{"compound": "amorphous Al2O3 with 7.2 OH per nm²", "system": "reaction [C2H5O]* + Hf(NMe2)4 → NMe2* + [C2H5O]Hf(NMe2)3 (Hf(NMe2)4 = tetrakis(dimethylamido)hafnium) at a full inhibitor layer of ethanol (bound by EtOH + OH* → C2H5O* + H2O; 5.4 per nm²), less one molecule per cell,, 1.11 nm² cell, gas at 10 Pa", "method": "transition-state theory on HSE06-D3(BJ)//r²SCAN+rVV10", "remark": "not checked against measurements; from a constrained structure, not a true saddle; one patch of a glass that a learned potential made; the slab has a lower form; with estimated vibrations", "Arrhenius activation energy of the reaction from the adsorbed state at 250 °C [eV]": 1.35, "log10(k/s⁻¹) from the adsorbed state at 250 °C": -3.1, "log10 of the reverse rate constant in s⁻¹ at 250 °C": 2.1, "log10 of the reactive sticking probability at 250 °C": -14.2}